Simulation summary

With r2SCAN+rVV10, we obtain for an inhibitor layer of ethanol (bound by EtOH + OH* → C2H5O* + H2O) on wurtzite CoO(0001) with 5.7 bridging OH per nm² (a model of native cobalt oxide) (0.7 molecules per nm² in a 1.40 nm² surface cell) a mean length of the O-Co bonds to the surface of 1.98 Å, a mean Bader charge of a molecule's largest adsorbed fragment of -0.67 e and a change in the cell's dipole moment from the uninhibited surface (positive if its positive end points outward) of 0.09 e Å.